| compound | symmetry | system | method | remark | result |
|---|---|---|---|---|---|
| AgZn2GaO4 | I-42m | (100) surface, 7.2 Å film | HSE06 | - | IP 7.62 eV |
| tristrontium diarsenide | Immm | (100) surface, thickness t = 6.8 Å | HISS | doubtful: it includes the strain energy of another functional's geometry | surface energy per unit area 0.83 J m-2 |
| ScZrIn | P6$_{3}$/mmc | Zn$_{In}$ center, 1/12 substitution | r2SCAN | - | unit-cell parameter a 5.019 Å; cell length c 6.157 Å; ΔV/V (per-atom volumes) -0.733 % |
| YIn$_{2}$SnSe$_{4}$ | P2/m | - | HISS | - | DOS near E$_{F}$ (about ±0.4 eV) 0.247 states/eV per atom |